First-principles data

Calculations on the overall ALD reaction Ru(PF₃)₅(g) + 15 HCHO(g) → Ru(s) + 15 CO(g) + 5 PH₃(g) + 15 HF(g) with ωB97M(2) with measured sublimation enthalpies (remark: the same calculation in ωB97M-V missed its lab check) yield a ΔrH(298 K) of 9.87 eV.